Computed values

crystal  space group  system  theory  remark  defect formation enthalpy with the Fermi energy at midgap [eV]
ordered ZnSe0.5S0.5  R3m, no. 160  Se self-interstitial (Se_i), in the growth limit that most favours this defect  r²SCAN with HSE06 band edges  -  2.33
orthorhombic Ba2In2O5  -  Ba on the In site (Ba_In), 4b lattice site, (x, y, z) = (0.25, 0.56, 0.03), growth limit where this defect forms most easily  r²SCAN with HSE06 band edges  further charges may be stable  1.34
NbO(AsO4)  P4/n, no. 85  Pr substitutional on Nb (Pr_Nb), in the growth limit that most favours this defect  r²SCAN with HSE06 band edges  -  4.46
cubic Sc2O3  Ia-3, no. 206  Sc self-interstitial (Sc_i), in the growth limit that most favours this defect  r²SCAN with HSE06 band edges  -  -0.75
Ba4La3F17  P1, no. 1  Y substitutional on Ba (Y_Ba), 1a site (0.43, 0.84, 0.7), most favorable growth conditions for the defect  r²SCAN with HSE06 band edges  -  -1.67
Ca2Al2Sn2O9  Pbcn, no. 60  Si substitutional on Al (Si_Al), in the growth limit that most favours this defect  r²SCAN with HSE06 band edges  further charges may be stable  -0.89
BaBi2O4  C2/m, no. 12  Ba on the Bi site (Ba_Bi), Wyckoff position 4i (0.1, 0, 0.81), at the chemical potential limit that most favours the defect  r²SCAN+rVV10 with HSE06 band edges  further charges may be stable  1.33
thortveitite (Sc2Si2O7)  C2/m  interstitial Sc, in the growth that favours it most  r²SCAN with HSE06 band edges  further charges may be stable  1.20